Simulation summary

Co8Fe4Si3Ge [No. 221] by DFT (PBEsol) -> average DOS within approximately ±0.4 eV of the Fermi level 1.147 states/eV per atom, spin polarization near E_F -69.25 %, highest spin moment of any atom 2.678 Bohr magnetons, MAE per atom (> 0 for easy axis) 0.000 meV per atom, magnetocrystalline anisotropy energy per unit volume (positive values favor an easy axis) 0.000 MJ/m³, M_orb for the most magnetic atomic species 0.069 Bohr magnetons
Cd2Mg2CsAs3 [No. 47], neutral native As interstitial, 32-atom cell, from the pure elements by DFT (r2SCAN) -> energy of formation 2.07 eV
CoCuSn4 [R-3m], (11-20) surface, 4.4 Å film by DFT (PBEsol) -> average DOS within approximately ±0.2 eV of the Fermi level 0.767 states/eV per atom
coloradoite (HgTe) by DFT (r2SCAN) -> 589 nm reflectivity 38.76 %, n at 589 nm 3.189, imaginary part of the refractive index at 589 nm 1.812, n at 193 nm 1.512, imaginary part of the refractive index at 193 nm 2.263 [experiment: refractive index 3.7]
ZnAgSr2 (010) surface [No. 38], 6.8 Å film by DFT (PBEsol) -> work function Φ 3.06 eV
Ni4Sc3Y [No. 166] by PET-OMat-S (machine-learned potential) -> formation energy per atom -0.46 eV per atom
ZnAuRh2Ba4 [No. 187], neutral missing Zn atom, 32-atom cell by hybrid DFT (HSE06) -> average DOS within approximately ±0.4 eV of the Fermi level 0.583 states/eV per atom
GaLa3Si [No. 11] by HSEsol -> calculated bandgap energy 0.00 eV
Al2Ir (001) surface [No. 63], 23.1 Å film by BEEF-vdW -> work function Φ 4.40 eV
TlSe-type In0.5Ga0.5Te [No. 140], Ni atom occupying an In lattice site, 1 in 8 by DFT (r2SCAN) -> net μ_spin per cell 1 Bohr magnetons
AlCuPt2 [No. 47], neutral missing Pt atom, 32-atom cell, from the pure elements by DFT (PBEsol) -> energy of formation 2.08 eV
Ca5P3H [No. 193], neutral native Ca interstitial, 36-atom cell by hybrid DFT (HSE06) (remark: doubtful: a hybrid seldom loses a moment, so this one has probably kept a false state from its start) -> calculated maximum gap around the Fermi energy 0.748 eV, calculated HOMO-LUMO gap 0.000 eV, net μ_spin per cell 0.000 Bohr magnetons, highest spin moment of any atom 0.065 Bohr magnetons